Calculated properties

Crystal  Space group  System  Theory  Remark  Result
InGaZnO₄ (amorphous, low density, 4.75 g/cm³)  -  O atom (bonded to 3 In and 1 Zn; 3.59 Å from the defect) at interstitial H (charge -1; as a hydroxyl; nearest metals Ga at 2.5 Å, Zn at 2.5 Å, Ga at 2.9 Å, Zn at 2.9 Å and Zn at 3.2 Å)  r²SCAN  such values missed their lab check; a learned potential made the glass; metals trap two of the electrons, and in HSE06 such forms are almost never as stable as charge +1; includes a lasting rearrangement of the glass; the sign means little, as η is near 1  quadrupole coupling C_Q of ¹⁷O 3.13 MHz; field-gradient asymmetry η 0.95
gas-phase reaction Ti(NEtMe)4 + NH3 → Ti(NH2)(NEtMe)3 + HNEtMe  -  -  r²SCAN-D4//PBE0-D3(BJ)  not checked against measurements; the barrier from the reactants' complex may be much higher  activation enthalpy at 298 K (one step, from separated reactants) 42.6 kJ/mol
non-crystalline SiO₂ carrying 4.1 OH per nm² of surface  -  C atom (in C11H24HfN3; bonded to 3 H and N; one of 6 alike) of reacted HfCp(NMe2)3 (turned into C11H24HfN3 (with H from the slab, on O)), coverage 0.69 per nm²  r²SCAN ΔSCF on r²SCAN+rVV10 geometries  not checked against measurements; one small patch, and a learned potential made the glass; the surface is metastable, as it has a lower form; other products may be lower  core-level C 1s binding-energy shift (relative to C bonded to 3 H and N in gaseous HfCp(NMe2)3) -0.33 eV; initial-state part of the C 1s shift (relative to C bonded to 3 H and N in gaseous HfCp(NMe2)3) 0.42 eV; final-state (screening) part of the C 1s shift (relative to C bonded to 3 H and N in gaseous HfCp(NMe2)3) -0.75 eV
AlN(101̄0) passivated with one NH₂ group on every outermost Al and one H atom on every outermost N  -  band of the symmetric N-H stretch of weakly hydrogen-bonded NH2 bonded to Al (one mode per cell) at the reacting site after the step N-H* + Hf(NMe2)4 → N-Hf(NMe2)3* + HNMe2, 0.9 nm² cell  r²SCAN+rVV10  noisy force constants; the product may have lower forms  Cartesian force constant between the bond's two atoms (along the bond) 41.2 eV/Å²
6-atom Cu cluster on CH₃-covered Si(111) with full coverage of one CH₃ on each top-layer Si atom  -  lowest heaped or upright form  r²SCAN+rVV10  -  shortest Cu-Cu distance within the cluster 2.28 Å; shortest distance to a surface H atom 1.84 Å; net Bader charge on the cluster 0.01 e; net Hirshfeld spin moment on the cluster 0.0 μB; adhesion energy against the free cluster frozen in this shape (positive if bound) 1.22 eV
amorphous HfO2 with 6.7 F per nm²  -  reaction Hf* + 4 F* + 3 CH4(g) → Hf vacancy + HfF(CH3)3(g) + 3 HF(g) at a top Hf atom (originally bonded to 5 F and 1 O), 1.19 nm² cell  ωB97M-V//r²SCAN+rVV10  r2SCAN+rVV10 missed its lab check on which materials etch; one patch of a glass that a learned potential made; the surface is metastable, as it has a lower form  overall reaction energy per atom removed 11.51 eV
gas-phase dissociative electron attachment e⁻ + GeEt → Ge⁻ + C2H5  -  -  r²SCAN-D4//ωB97X-D3(BJ)  not checked against measurements  thermochemical threshold energy at 0 K 0.86 eV
SiOₓ (amorphous, x = 1.75, cell formula Si₄₀O₇₀)  -  reaction Si-O + NH3 → Si-NH2 + H-O of one molecule with one Si-O bond, at one 1.63 Å bond picked for a low product, with the attacked Si bonded to 4 O, and the leaving O to 2 Si at an angle of 139° to the bond  transition-state theory on r²SCAN+rVV10  not checked against measurements; the glass is a bond-switching model; no tunnelling or back reaction  log10 of the prefactor in s⁻¹ (including the zero-point term, 25 °C) 11.1; log10 of the rate constant in s⁻¹ (once the molecule is beside the bond, 400 °C) 3.7; log10 of the rate per bond in s⁻¹ (in equilibrium with the gas at 1 bar, 400 °C) 0.0; log10 of the prefactor in s⁻¹ (including the zero-point term, 400 °C) 11.0; log10 of the rate constant in s⁻¹ (once the molecule is beside the bond, 900 °C) 6.7; log10 of the rate per bond in s⁻¹ (in equilibrium with the gas at 1 bar, 900 °C) 2.1
periclase (magnesium monoxide)  -  Ag substituting for Mg, in its lowest form at each charge  HSE  not checked against measurements  transition level above valence band (+1/0) 1.65 eV; pressure coefficient of the transition level's height above the valence band (+1/0) 13 meV/GPa; pressure coefficient of the transition level's depth below the conduction band (+1/0) 52 meV/GPa
hexagonal Ru (elemental ruthenium)  #194  Mn substituting for Ru at the basal ⟨a⟩ edge dislocation, Burgers vector 1/3⟨11-20⟩, line along ⟨1-100⟩, glide plane (0001), one defect per 9.3 Å of line  RPBE on PBEsol geometries  the same calculation in r2SCAN missed its lab check in other metals  binding energy to the dislocation (positive if they attract) 0.45 eV
a-In-Zn-O (cation ratio In:Zn = 1:1)  -  defect-free, quenched sample 3  HSE06 ΔSCF on r²SCAN geometries  such values missed their lab check; a learned potential made the glass  change in the mean binding-energy difference O 1s less In 3d (relative to crystalline In2O3) -0.03 eV; change in the mean binding-energy difference O 1s less Zn 2p (relative to crystalline ZnO) -0.46 eV
non-crystalline Al₂O₃ with 7.2 surface OH groups per square nanometer  -  MoO2Cl2 adsorbed on a full inhibitor layer of methanesulfonic acid (bound by MeSO3H + OH* → CH3SO3* + H2O; 3.6 per nm²), less one molecule per cell,, 1.11 nm² cell  HSE06-D3(BJ)//r²SCAN+rVV10  not checked against measurements; includes a rearrangement of the surface; one patch of a glass that a learned potential made; the slab has a lower form  molecular adsorption energy (negative if bound) -1.35 eV
amorphous multicomponent oxide with In, Ga and Zn cations in a mole ratio of 3:1:2  -  O atom (bonded to 1 In and 3 Zn; 3.81 Å from the defect) at an O vacancy (charge 0; the missing O was bonded to 1 In, 1 Ga and 2 Zn; nearest metals Ga at 1.7 Å, Zn at 1.8 Å, Zn at 1.9 Å, In at 2.6 Å and Ga at 3.3 Å)  LAK on r²SCAN geometries  such values missed their lab check; a learned potential made the glass  quadrupole coupling C_Q of ¹⁷O 1.87 MHz
diamond-cubic Ge  Fd-3m  N on Ge's site next to interstitial H, at the measured lattice, charge 0, atom: Ge with 1 N at 2.08 Å and 3 Ge at 2.43 to 2.51 Å, 2.1 Å from the defect  r²SCAN  -  Bader charge of Ge (ground state) 0.38 e; change in the Bader charge of Ge (from the perfect crystal) 0.38 e
amorphous multicomponent oxide with In, Ga and Zn cations in a mole ratio of 5:1:3  -  Zn atom (bonded to 4 O; 3.82 Å from the defect) at interstitial H (charge -1; as H on metal; nearest metals In at 1.8 Å, In at 2.3 Å, In at 2.4 Å, Zn at 2.7 Å and In at 3.4 Å)  r²SCAN  not checked against measurements; a learned potential made the glass; usually not the lowest form at this charge; includes a lasting rearrangement of the glass; without the cell's charged background, about 0.2 eV higher per unit of positive charge; with the core hole its sign may differ  initial-state Zn 1s binding-energy shift (relative to its element's mean in the defect-free film) 0.23 eV; initial-state Zn 1s binding-energy shift (relative to the same atom without the defect) 0.02 eV
bare Cu(111) surface  -  reaction C5H7O2* + NH3 → Hacac + NH2* at a full inhibitor layer of acetylacetone (enol) (bound by Hacac → C5H7O2* + ½ H2; 2.7 per nm²), 1.48 nm² cell, gas at 10 Pa  transition-state theory on optB88-vdW//r²SCAN+rVV10  r2SCAN+rVV10 missed its lab check on layers' densities and losses; includes a rearrangement of the surface; other bonds change too  Arrhenius activation energy of the reaction from the adsorbed state (250 °C) 0.79 eV; log10 of the rate constant of the reaction from the adsorbed state in s⁻¹ (250 °C) 5.5
an extra Mo atom in amorphous SiOCN with 11% H  -  charge +3, mean over cells' lowest sites  r²SCAN  the glass is a bond-switching model  Bader charge of Mo 1.87 e; net spin moment 3 μB
single Rh adatom at a densely packed step edge of Mo(110)  -  -  transition-state theory on r²SCAN+rVV10  this method missed its lab check on barriers; the slab's magnetism may be an artefact  rate per path of hopping on the terrace (25 °C) 0.82 s⁻¹; rate per path of hopping on the terrace (100 °C) 250 s⁻¹; rate per path of hopping on the terrace (250 °C) 170000 s⁻¹; rate per path of hopping on the terrace (400 °C) 6.1e+06 s⁻¹
Ag_n cluster (n = 6) on a 4H-SiC(0001) slab with all top Si atoms singly H-terminated  -  lowest form found, unreacted with the surface  rev-vdW-DF2  the same calculation in r2SCAN+rVV10 missed its lab check; a larger cell may hold a lower, longer shape  binding energy per atom against isolated adatoms (positive if bound) 1.33 eV; energy to detach one atom as an isolated adatom 2.17 eV; energy per atom relative to the bulk metal 1.19 eV; binding energy per atom against free atoms (positive if bound) 1.58 eV; energy to split into adsorbed clusters of 4 and 2 atoms 1.80 eV; energy to split into adsorbed clusters of 3 and 3 atoms 2.73 eV
Si₀.₅Ge₀.₅(100)-(2×1) with its dimer atoms each bearing one F  -  etch step (*Si)2(*SiF)GeF + H(g) → (*Si)2GeHF + *SiF• (H• breaking the Ge-Si dimer bond, from the Ge side), at a site where one Ge atom starts bonded to F at 1.74, Si at 2.40, Si at 2.41, Si at 2.46 Å, 1.22 nm² cell  r²SCAN+rVV10  not checked against measurements; one random arrangement of the alloy  reaction energy (from the separated reactants to the product) -1.44 eV
reaction Mo((CH3)3CN)2(N(CH3)2)2* → Mo((CH3)3CN)2(CH3NCH2)(N(CH3)2)* + H* on Mo/N-terminated β-Mo2N(001)  -  -  rev-vdW-DF2  the program warned about an electronic state  C-H distance in the transition state (breaking bond) 1.64 Å; magnitude of the transition state's imaginary frequency (rigid slab) 982 cm-1; net Bader charge on the adsorbate in the transition state -1.67 e; zero-point correction to the forward barrier -0.17 eV
Ge-alloyed polar Pca2₁ ZrO₂ with Ge on 9.38% of cation sites  -  stress-free, one quasi-random Zr29Ge3O64 cell, uniform polarization reversal with oxygen crossing the cation planes, through Pbcm  r²SCAN+rVV10  not checked against measurements; the polar phase is strongly distorted  switching barrier 163.1 meV per formula unit; energy of the reversed state relative to the start, with the dopants left in place -0.9 meV per formula unit; spontaneous polarization (half the charge switched along c) 84.0 μC/cm²
amorphous multicomponent oxide with In, Ga and Zn cations in a mole ratio of 4:2:3  -  O atom (bonded to 4 In; 2.67 Å from the defect) at an O vacancy holding one H (charge -1; as H on metal; the missing O was bonded to 2 In and 2 Zn; nearest metals Zn at 1.8 Å, Zn at 1.9 Å, In at 2.1 Å, In at 2.5 Å and Zn at 3.6 Å)  r²SCAN  such values missed their lab check; a learned potential made the glass; it may ionize in a larger cell; metals trap two of the electrons, and in HSE06 such forms are almost never as stable as charge +1  quadrupole coupling C_Q of ¹⁷O 1.75 MHz; field-gradient asymmetry η 0.27